First-principles data

Q: What does rSCAN give for Mg3Zn5O8 (P3m1) (P3m1 atomic arrangement with 12% mixed pairs) (remark: doubtful: it includes the strain energy of another functional's geometry)?
A: The E_form is -2.2 eV atom⁻¹.

Task: estimate the DFT-PBE result for GeSi3 (P3m1).
Answer: lowest zone-center optical phonon frequency (negative if imaginary) 88.95 cm-1